Simulation summary

Q: What does r2SCAN+rVV10 give for the etch step *Al + *OH + HCl(g) + H2O(g) → *Al-Cl + H2O(g) + H2O(g) (HCl turning OH into H2O, with H2O as the proton's relay) on hydroxyl-covered α-phase Al₂O₃(0001), terminal OH 5.1 nm⁻², bridging OH 5.1 nm⁻² (lateral cell size: 1.37 nm²)?
A: The newly formed Al–Cl bond distance in the product state is 2.10 Å.